Simulation summary

A Mn_Ga center in InGaZnO4 (IGZO) in P2/m (Ga and Zn ordered in rows, charge +2, spin 1, about Cs symmetry, nucleus: In with 6 O at 2.13 to 2.28 Å, 3.61 Å from the atom with the most spin, mean of 2 alike) was studied in HSE (remark: the isotropic part lacks core polarization), where its isotropic ¹¹⁵In hyperfine coupling a equals 5.62 MHz and its axial ¹¹⁵In hyperfine coupling b (A∥ = a + 2b) equals 1.28 MHz.
Within DD-PBE0 on HSE06 geometries, N_O-Si_In in c-indium oxide (charge +1, spin 1/2, on the In site with 6 O at a mean 2.19 Å, about C1 symmetry, nucleus: In with 1 N at 2.12 Å and 4 O at 2.17 to 2.22 Å, 2.12 Å from the atom with the most spin) (remark: this charge is never the stable one; the isotropic part lacks core polarization) is found to have an isotropic ¹¹⁵In hyperfine coupling a of -255 MHz and an axial ¹¹⁵In hyperfine coupling b (A∥ = a + 2b) of -3.48 MHz.